Calculated properties

Within PBEsol on HSE06 geometries, interstitial O (charge 0; 2.4 Å into the amorphous Si3N4 from the interface; nearest its centre are O at 0.0 Å, Si at 1.6 Å and Si at 1.6 Å) in a stack of SiO2 with an underlying Si3N4 layer (remark: atoms' shifts narrowly missed their lab check; one small model of the interface; atoms move off their sites) is found to have an initial-state Si 2p BE shift due to the defect for the atom with the lower of 2 distinct values 1.6 Å from its center of -0.73 eV, an initial-state contribution to the defect-induced Si 2p binding-energy shift ΔEB of an individual atom 1.6 Å from the defect center (algebraically higher of 2 distinct shifts at that distance) of 0.13 eV, a change in N 1s binding energy on introducing the defect (initial-state model, 2-atom average for the lower-valued of 2 kinds of site 2.6 Å from the defect centre) of -0.26 eV, an initial-state contribution to the defect-induced N 1s binding-energy shift ΔEB of an individual atom 2.6 Å from the defect center (algebraically higher of 2 distinct shifts at that distance) of 0.63 eV, a change in initial-state N 1s binding energy caused by the defect at one atom 2.7 Å from its centre of 0.06 eV and a change in initial-state N 1s binding energy caused by the defect at one atom 2.8 Å from its centre of -0.17 eV.

A Ge dangling bond (backed by two Ge and one Si) (charge -1; 0.1 Å into the Si0.25Ge0.75 from the interface; nearest its centre are Ge at 0.0 Å, Si at 2.5 Å and Ge at 2.5 Å) in a stack of SiO2 on strain-relaxed Si0.25Ge0.75(001) was studied in PBEsol on HSE06 geometries (remark: atoms' shifts narrowly missed their lab check; one small model of the interface; the alloy is an ordered stand-in), where its change in initial-state Si 2p binding energy caused by the defect at one atom 4.1 Å from its centre equals -0.32 eV, its mean initial-state Ge 2p core-level shift (CLS) in binding energy due to the defect for 2 atoms at 4.2 Å from its centre equals -0.33 eV and its change in initial-state Si 2p binding energy caused by the defect at one atom 4.3 Å from its centre equals -0.22 eV.

Within PBEsol on HSE06 geometries, an O vacancy with added H (charge 0; spin moment 1 μB; 1.6 Å into the amorphous SiO2 from the interface at the Si face (0001) of 4H-SiC; nearest its centre are Si at 0.7 Å, O at 1.5 Å and O at 1.5 Å) in a stack of N-incorporated SiO2 on the polar surfaces of 4H-SiC (remark: atoms' shifts narrowly missed their lab check; one small model of the interface; a lower structure may be missing) is found to have a change in initial-state Si 2p binding energy caused by the defect at one atom 0.7 Å from its centre of -0.49 eV, an initial-state O 1s BE shift due to the defect for the atom with the lower of 2 distinct values 1.5 Å from its center of -0.20 eV, an initial-state contribution to the defect-induced O 1s binding-energy shift ΔEB of an individual atom 1.5 Å from the defect center (algebraically higher of 2 distinct shifts at that distance) of -0.01 eV, a change in initial-state N 1s binding energy caused by the defect at one atom 1.8 Å from its centre of -0.03 eV, a change in initial-state Si 2p binding energy caused by the defect at one atom 2.8 Å from its centre of -0.02 eV and a change in initial-state Si 2p binding energy caused by the defect at one atom 3.0 Å from its centre of -0.08 eV.

A Si dangling bond (backed by three Si, a model of the Pb1 centre) with added O (charge +1; 0.5 Å into the Si from the interface; nearest its centre are O at 0.8 Å, Si at 0.8 Å and Si at 2.4 Å) in a stack of Si4O5N2/Si(001) was studied in PBEsol on HSE06 geometries (remark: atoms' shifts narrowly missed their lab check; one small model of the interface), where its change in initial-state Si 2p binding energy caused by the defect at one atom 3.9 Å from its centre equals 1.06 eV, its initial-state O 1s BE shift due to the defect for the atom with the lower of 2 distinct values 4.0 Å from its center equals 0.24 eV, its initial-state contribution to the defect-induced O 1s binding-energy shift ΔEB of an individual atom 4.0 Å from the defect center (algebraically higher of 2 distinct shifts at that distance) equals 0.32 eV, its change in initial-state O 1s binding energy caused by the defect at one atom 4.1 Å from its centre equals 0.42 eV, its change in initial-state O 1s binding energy caused by the defect at one atom 4.2 Å from its centre equals 0.33 eV and its change in initial-state Si 2p binding energy caused by the defect at one atom 4.4 Å from its centre equals 0.33 eV.

Within PBEsol on HSE06 geometries, an O vacancy (charge 0; 1.7 Å into the amorphous SiO2 from the SiO2/Hf0.5Zr0.5O2 interface nearest the channel's lower face; nearest its centre are Si at 1.4 Å, Si at 1.5 Å and O at 2.4 Å) in a stack of Hf0.5Zr0.5O2/SiO2 on Si(001) (remark: atoms' shifts narrowly missed their lab check; one small model of the interface) is found to have a change in initial-state Si 2p binding energy caused by the defect at one atom 1.4 Å from its centre of -0.06 eV, a change in initial-state Si 2p binding energy caused by the defect at one atom 1.5 Å from its centre of -0.14 eV, a change in initial-state O 1s binding energy caused by the defect at one atom 2.4 Å from its centre of 0.05 eV, a mean initial-state O 1s core-level shift (CLS) in binding energy due to the defect for 3 atoms at 2.6 Å from its centre of -0.02 eV, a change in initial-state O 1s binding energy caused by the defect at one atom 2.7 Å from its centre of -0.10 eV and a defect-induced chemical shift of the oxygen 1s binding energy (initial state, one atom, 3rd highest value among 3 environments at 2.8 Å from the defect centre) of -0.04 eV.